Computed values

interstitial H near the orthorhombic HfO2(100)/amorphous SiO2 interface, z = 1.9 Å into a-SiO2 (z = 0 at interface 1), nearest bonded atoms 1 O at q = +1 and 1 Si at q = -1 by r²SCAN (remark: one site in one model; a metastable level in HSE06; the H stays a proton, with its electrons on the stack's own atoms; its depth differs with its charge; the same calculation in HSE06 missed its lab check) → trap energy above the o-HfO2 valence band maximum, 0/-1 transition 1.63 eV
O vacancy near the o-HfO2(100)/a-Al2O3 interface, a-Al2O3 side, 4.2 Å from interface 1, site with 3 Al nearest neighbors by HISS (remark: one site in one model; a metastable level in HSE06; not converged with the cell's size; a lower structure may be missing; the same calculation in HSE06 missed its lab check) → trap energy above the o-HfO2 valence band maximum, +2/+1 transition 4.48 eV